Computed values

Q: What does optB88-vdW//rev-vdW-DF2 give for the reaction SiH3OC(CH3)(CHC(CH3)(O))* → acac* + SiH3* on Si-terminated IrSi(011) (axes b < a < c) (acac: acetylacetonate) (remark: the same calculation in rev-vdW-DF2 missed its lab check; a lower, chelated state may have been missed; the path may rise further; it probably has a faster way to split; only an estimate, as no saddle converged; further bonds break past the saddle)?
A: The activation energy (E_a) relative to the adsorbed reactant state is 1.05 eV.

Q: What does PBEsol on rescaled r2SCAN geometries give for a freestanding 1.78 nm thick membrane with (110) surface orientation, made of Mo (Im-3m) (8 atomic layers thick, top surface covered by an ordered nitrogen overlayer at 7.1 atoms nm⁻², T = 300 K, current ∥ [001]) (remark: not checked against measurements)?
A: The width-normalized ballistic conductance at ΔE_F = -0.2 eV is 22.3 G₀/nm, the width-normalized ballistic conductance at ΔE_F = -0.1 eV is 21.7 G₀/nm, the width-normalized ballistic conductance at ΔE_F = +0.1 eV is 20.4 G₀/nm and the width-normalized ballistic conductance at ΔE_F = +0.2 eV is 22.2 G₀/nm.

Task: estimate the ωB97M-V//r2SCAN+rVV10 result for the reaction Zr* + 4 F* + SiI4(g) → Zr vacancy + ZrF3I(g) + SiFI3(g) at a top Zr atom (originally bonded to 6 F) on (100) face of β-ZrF4 (1.54 nm² surface cell) (remark: r2SCAN+rVV10 missed its lab check on which materials etch).
Answer: ΔE_overall per atom removed 3.27 eV

Q: What does rev-vdW-DF2 give for the surface reaction SiCl2F2* → SiCl2F* + F* on the Si-terminated MnP-type RhSi(011) surface (axes b < a < c) (remark: further bonds break past the saddle)?
A: The stretched Si-F bond length in the TS geometry (bond breaking) is 1.69 Å, the abs(ν_imag) at the TS, rigid slab is 147 cm-1, the net charge on the adsorbate at the saddle point (Bader partitioning) is -0.29 e and the zero-point energy correction to the forward activation energy is -0.03 eV.

Q: What does LAK on r2SCAN geometries give for an In atom (bonded to 6 O; 3.41 Å from the defect) at interstitial H (charge -1; as H on metal; nearest metals Zn at 1.7 Å, In at 2.3 Å, In at 2.4 Å, In at 2.5 Å and In at 3.0 Å) in a-InGaZnO (In:Ga:Zn = 4:1:1) (remark: such values missed their lab check, which had only other elements; a learned potential made the glass; usually not the lowest form at this charge; includes a lasting rearrangement of the glass)?
A: The ¹¹⁵In C_Q is 219 MHz.

Q: What does r2SCAN+rVV10//rev-vdW-DF2 give for I atom transfer from adsorbed SiClI3 to the Si-terminated Mo3Si(110) surface, leaving SiClI2* (remark: not checked against measurements)?
A: The surface reaction energy ΔE, each adsorbate in its own cell is -0.56 eV.

Task: estimate the RPA@PBEsol//r2SCAN+rVV10 result for atomic N adsorbed on bare C54-TiSi2(001) (coverage 0.64 per nm²) (remark: not checked against measurements; the thin slab distorts; the surface is metastable, as it has a lower form).
Answer: adsorption energy E_ads (negative = exothermic) -6.38 eV

Task: estimate the HSE06-D3(BJ)//r2SCAN+rVV10 result for the reaction O-[C4H12NSi]* + Ti(NMe2)4 → O-Ti(NMe2)3* + [C4H12NSi]NMe2 (Ti(NMe2)4 = tetrakis(dimethylamido)titanium) at a full inhibitor layer of bis(dimethylamino)dimethylsilane (bound by SiMe2(NMe2)2 + H* → SiC4H12N* + C2H7N; 2.1 per nm²), less one molecule per cell, on amorphous SiO2 with 4.1 OH per nm² (1.45 nm² cell) (remark: not checked against measurements; one patch of a glass that a learned potential made; the reference layer relaxed to a lower form; the slab has a lower form).
Answer: energy change of reaction from isolated reactants to adsorbed products 0.06 eV and E(separated products) − E(separated reactants) -0.25 eV

Task: estimate the ωB97X-D3(BJ) result for gaseous CoI(CO)2⁺ (quartet, cation of: dicarbonyliodocobalt) (remark: a ground state's spin is unsure).
Answer: cobalt–iodine distance 2.404 Å, distance from the cobalt centre to a ligand carbon atom 2.027 Å, ∠C–Co–C 146 degrees and bond angle ∠(C–Co–I) 107 degrees

Q: What does hybrid DFT (HSE06) give for an O vacancy with added 2 H near the interface of amorphous Al2O3 on amorphous SiO2 (2.1 Å into the amorphous Al2O3 from interface 1) (remark: one site in one model)?
A: The net spin polarization N↑ − N↓ in charge state 0 is 0.00 μB.

Q: What does ωB97X-D3(BJ) give for the SiCl(CH3)3 + SiH4 → CH3Si(CH3)2SiH3 + HCl silylation transition state in the gas phase (reaction path with spin multiplicity 1)?
A: The breaking silicon–chlorine bond distance is 2.90 Å, the Mayer bond order for the Si-Cl bond being cleaved is 0.27, the breaking hydrogen–silicon bond distance is 1.65 Å, the Mayer bond order for the H-Si bond being cleaved is 0.42, the forming-bond distance r(Si–Si) is 2.65 Å and the Mayer bond index of the incipient Si–Si bond is 0.44.

Q: What does ωB97X-D3(BJ) give for gaseous FeF2(CO)2 (name: dicarbonyldifluoroiron)?
A: The q_Hirshfeld(Fe) is 0.38 e, the Hirshfeld charge on each F atom is -0.35 e, the Hirshfeld charge per carbonyl ligand is 0.16 e, the unpaired spin population on iron from Hirshfeld analysis is 3.60, the Hirshfeld spin density on each fluorine atom is 0.16 and the Hirshfeld spin population ρ_s of each carbonyl is 0.03.

Task: estimate the HSE06+rVV10 on r2SCAN+rVV10 geometries result for one Mo atom on free-standing graphene with a single C vacancy, at 6% biaxial tension (remark: the same calculation in r2SCAN+rVV10 missed its lab check).
Answer: E_bind at the most favourable binding site, free-atom reference, positive when bound 8.42 eV, transition-state energy relative to the isolated atom, for passage through the sheet -6.83 eV, energy of the most strongly bound site measured from the adatom state on the pristine sheet -7.49 eV and saddle-point energy for permeation through the sheet, relative to an adatom on the pristine sheet -5.90 eV

Q: What does HSE06 ΔSCF give for an N atom (bonded to 4 Si at 1.78 to 1.89 Å; 1.9 Å from the defect's centre; 0.5 Å into the amorphous Si4O5N2 from the interface) at a Si dangling bond (backed by two N and one O) (charge +1; 1.4 Å into the amorphous Si4O5N2 from the interface) in a stack of Si4O5N2 on (001) silicon (remark: atoms' shifts narrowly missed their lab check; one small model of the interface)?
A: The N 1s core-level shift with respect to the mean binding energy in the interior of a-Si4O5N2 without the defect is 1.13 eV.

Task: estimate the rev-vdW-DF2 result for BN(C(CH3)(NCH3))(CH3)* on Co(0001).
Answer: net Bader charge of the adsorbate -0.07 e, adsorption-induced work function change at a coverage of one adsorbate per 0.85 nm² -1.88 eV and upper end of the adsorbate's harmonic vibrational spectrum 3068 cm-1

Q: What does hybrid DFT (HSE06) give for oxygen-site fluorine in corundum-type Ga2O3?
A: The nearest-neighbour F–Ga distance, charge state +1 is 2.03 Å and the displacement of F from the lattice site in charge state +1 is 0.13 Å.